[RPBE on rescaled r²SCAN geometries] PtAl₂ (platinum dialuminide) [Fm3̄m], O bound to the Al vacancy, O coordinated by 3 Al, one Pt displaced from its lattice site onto the Al sublattice (remark: not checked against measurements; a lower, broken-up form of the interstitial isn't counted): binding energy of interstitial oxygen to the vacancy excluding ZPE (positive for attraction) = 0.79 eV, vacancy trap binding energy for the oxygen interstitial (attraction positive, r2SCAN ZPVE included) = 0.79 eV
[r2SCAN meta-GGA] Al₃Sc (scandium trialuminide) [Pm3̄m], O bound to the Sc vacancy, O coordinated by 3 Al (remark: not checked against measurements): binding energy of interstitial oxygen to the vacancy excluding ZPE (positive for attraction) = 0.25 eV, Eb of interstitial O to the vacancy (with ZPE, Eb > 0 for attraction) = 0.25 eV
[PBEsol on rescaled r²SCAN geometries] Mo (molybdenum) [Im3̄m], O at a vacancy trap site, O coordinated by 5 Mo (remark: not checked against measurements): binding energy of interstitial oxygen to the vacancy excluding ZPE (positive for attraction) = 2.71 eV, vacancy trap binding energy for the oxygen interstitial (attraction positive, r2SCAN ZPVE included) = 2.69 eV
[PBEsol on rescaled r²SCAN geometries] Ru2Al3 [I4/mmm], O trapped at a vacancy of Al, the lowest of the inequivalent Al sites, O next to 4 Al and 1 Ru, one Ru atom moved from its own site to a site of Al (remark: not checked against measurements): binding energy of interstitial oxygen to the vacancy excluding ZPE (positive for attraction) = 1.22 eV, vacancy trap binding energy for the oxygen interstitial (attraction positive, r2SCAN ZPVE included) = 1.24 eV
[RPBE on rescaled r²SCAN geometries] AuAl₂ (purple gold) [Fm3̄m], O bound to the Al vacancy, O coordinated by 3 Al, one Au displaced from its lattice site onto the Al sublattice (remark: not checked against measurements): binding energy of interstitial oxygen to the vacancy excluding ZPE (positive for attraction) = 0.89 eV, vacancy trap binding energy for the oxygen interstitial (attraction positive, r2SCAN ZPVE included) = 0.89 eV
[r2SCAN meta-GGA] NiAl (nickel monoaluminide) [Pm3̄m], O bound to the Ni vacancy, O coordinated by 4 Al and 1 Ni (remark: not checked against measurements): binding energy of interstitial oxygen to the vacancy excluding ZPE (positive for attraction) = 1.52 eV, Eb of interstitial O to the vacancy (with ZPE, Eb > 0 for attraction) = 1.54 eV
[r²SCAN+rVV10 on rescaled r²SCAN geometries] TiB₂ (titanium diboride) [P6/mmm], O bound to the Ti vacancy, O coordinated by 2 B (remark: not checked against measurements): binding energy of interstitial oxygen to the vacancy excluding ZPE (positive for attraction) = 2.00 eV, vacancy trap binding energy for the oxygen interstitial (attraction positive, r2SCAN ZPVE included) = 2.03 eV
[r2SCAN meta-GGA] Ti2AlC [P63/mmc], O trapped at a vacancy of Ti, O next to 3 Ti, one Al atom moved from its own site to a site of Ti (remark: not checked against measurements; the lone vacancy reconstructs, with one Al atom moved from its own site to a site of Ti): binding energy of interstitial oxygen to the vacancy excluding ZPE (positive for attraction) = 0.68 eV, Eb of interstitial O to the vacancy (with ZPE, Eb > 0 for attraction) = 0.68 eV
[r²SCAN+rVV10 on rescaled r²SCAN geometries] Ag (elemental silver) [Fm3̄m], O at a vacancy trap site, O coordinated by 4 Ag (remark: not checked against measurements): binding energy of interstitial oxygen to the vacancy excluding ZPE (positive for attraction) = 0.51 eV, vacancy trap binding energy for the oxygen interstitial (attraction positive, r2SCAN ZPVE included) = 0.54 eV
[RPBE on rescaled r²SCAN geometries] Mo₃Al [Pm3̄n], O bound to the Al vacancy, O coordinated by 4 Mo (remark: not checked against measurements): binding energy of interstitial oxygen to the vacancy excluding ZPE (positive for attraction) = 1.65 eV, vacancy trap binding energy for the oxygen interstitial (attraction positive, r2SCAN ZPVE included) = 1.68 eV
[r²SCAN+rVV10 on rescaled r²SCAN geometries] TiAl₃ (titanium trialuminide) [I4/mmm], O bound to the Ti vacancy, O coordinated by 3 Al and 1 Ti (remark: not checked against measurements): binding energy of interstitial oxygen to the vacancy excluding ZPE (positive for attraction) = 1.06 eV, vacancy trap binding energy for the oxygen interstitial (attraction positive, r2SCAN ZPVE included) = 1.05 eV
[PBEsol on rescaled r²SCAN geometries] Pd₂Si (dipalladium silicide) [P6̄2m], O bound to the Si vacancy, the lowest of the inequivalent Si sites, O next to 1 Si, host Si displaced off the lattice sites (remark: not checked against measurements): binding energy of interstitial oxygen to the vacancy excluding ZPE (positive for attraction) = 0.79 eV, vacancy trap binding energy for the oxygen interstitial (attraction positive, r2SCAN ZPVE included) = 0.80 eV
[r2SCAN meta-GGA] TaC [Fm-3m], O trapped at a vacancy of Ta, O next to 5 Ta, host C displaced off the lattice sites (remark: not checked against measurements): binding energy of interstitial oxygen to the vacancy excluding ZPE (positive for attraction) = 2.81 eV, Eb of interstitial O to the vacancy (with ZPE, Eb > 0 for attraction) = 2.86 eV
[RPBE on rescaled r²SCAN geometries] IrAl [Pm3̄m], O bound to the Al vacancy, O coordination: 4 Al + 1 Ir, one Ir atom shifted from Ir site to Al site (remark: not checked against measurements; the real crystal is probably full of vacancies, unlike this ideal one): binding energy of interstitial oxygen to the vacancy excluding ZPE (positive for attraction) = 0.53 eV, vacancy trap binding energy for the oxygen interstitial (attraction positive, r2SCAN ZPVE included) = 0.57 eV
[PBEsol on rescaled r²SCAN geometries] Nb (niobium metal) [Im3̄m], O at a vacancy trap site, O coordinated by 5 Nb (remark: not checked against measurements): binding energy of interstitial oxygen to the vacancy excluding ZPE (positive for attraction) = 0.85 eV, vacancy trap binding energy for the oxygen interstitial (attraction positive, r2SCAN ZPVE included) = 0.86 eV
[r²SCAN+rVV10 on rescaled r²SCAN geometries] Ni3Al [Pm-3m], O trapped at a vacancy of Ni, O next to 4 Ni (remark: not checked against measurements; run without spin, though r2SCAN would give the crystal moments): binding energy of interstitial oxygen to the vacancy excluding ZPE (positive for attraction) = 1.30 eV, vacancy trap binding energy for the oxygen interstitial (attraction positive, r2SCAN ZPVE included) = 1.31 eV